We ran PBEsol ΔSCF on r²SCAN+rVV10 geometries on a C atom (bonded to O and 2 C; one of 2 alike) of intact adsorbed acetylacetone (enol) on hydroxylated α-Al2O3(1-102), with 4.1 terminal OH and 4.1 bridging OH per nm² (coverage 0.82 per nm²) (remark: at best metastable, as a reacted form is lower; less sure, as electrons probably drifted into a level that the hole pulls down) and found that its C 1s core-level binding energy (CLBE, from the surface's pre-adsorption vacuum level, aligned to one measured peak) is 292.36 eV.

When a C atom (bonded to 3 H and C) of intact adsorbed acetic acid on hydroxylated (-111) surface of monoclinic HfO2 (2.3 terminal OH/nm², 2.3 bridging OH/nm², 2.3 H2O/nm²) (coverage 0.76 per nm²) is calculated with HSE06 ΔSCF on r²SCAN+rVV10 geometries (remark: its lab check passed, but had no case like this; at best metastable, as a reacted form is lower), the C 1s core-level binding energy (CLBE, from the surface's pre-adsorption vacuum level, aligned to one measured peak) is 290.95 eV.

We ran PBEsol ΔSCF on r²SCAN+rVV10 geometries on a C atom (bonded to 2 H, C and S) of intact adsorbed HexSH on hydroxylated monoclinic ZrO2(-111) surface (4.5 bridging OH/nm²) (coverage 0.75 per nm²) (remark: its lab check passed, but had no case like this; at best metastable, as a reacted form is lower) and found that its C 1s core-level binding energy (CLBE, from the surface's pre-adsorption vacuum level, aligned to one measured peak) is 290.27 eV.

When a C atom (in C4H12NO3Si; bonded to 3 H and C; C-C 1.52 Å) of the adsorbed product of the step O-SiH2(NEt2)* + O3 → O-SiH2(NEtCHMe-OOOH)* (earlier: SiH2(NEt2)2 binds at O-H and loses NEt2 as HNEt2) on α-cristobalite SiO2 (101) with silanol number αOH = 4.9 nm⁻² (single silanols) (coverage 0.61 per nm²) is calculated with PBEsol ΔSCF on r²SCAN+rVV10 geometries (remark: its lab check passed, but had no case like this; the product may have lower forms), the C 1s core-level binding energy (CLBE, from the surface's pre-adsorption vacuum level, aligned to one measured peak) is 290.07 eV.